Calculated properties

bridgmanite (magnesium metasilicate) (space group Pnma) by HISS → calculated HISS band gap 9.34 eV, calculated excess of the smallest direct bandgap over the fundamental bandgap at the HISS level 0.07 eV; vs expt.: MgSiO3 (enstatite, Pbca): band gap = 8.8 eV (300 K, normal-incidence specular reflectance)
rhombohedral CsGeBr3 (space group R3m) by HISS → calculated HISS band gap 1.78 eV, calculated excess of the smallest direct bandgap over the fundamental bandgap at the HISS level 0.00 eV